First-principles data

α-cristobalite SiO2(101) with OSiMe3 and OH coverages of 2.4 and 2.4 nm⁻², O atom (in a molecule with no bond to the surface; bonded to H and C; donating an H bond to O) of intact adsorbed 2,2,6,6-tetramethyl-3,5-heptanedione (enol), coverage 0.61 per nm² by PBEsol ΔSCF on r2SCAN+rVV10 geometries (remark: its lab check passed, but had no case like this; one of several forms of this termination) => core-level O 1s binding energy (from the vacuum level of the adsorbate-free surface, calibrated to one measured line) 538.28 eV, core-level O 1s binding-energy shift (relative to the substrate's own line) 1.06 eV
amorphous HfO2 with 6.7 OH groups/nm², surface O atom (bonded to 2 H and Hf; donating an H bond to Cl, donating an H bond to O; 2.8 Å below the adsorbate-free surface's top heavy atom) beside reacted WCl6 (split into Cl5W (on Hf and O) and Cl (on Hf)), coverage 0.84 per nm² by PBEsol ΔSCF on r2SCAN+rVV10 geometries (remark: its lab check passed, but had no case like this; one small patch, and a learned potential made the glass; other products may be lower) => core-level O 1s binding energy (from the vacuum level of the adsorbate-free surface, calibrated to one measured line) 537.42 eV, core-level O 1s binding-energy shift (relative to the substrate's own line) 2.91 eV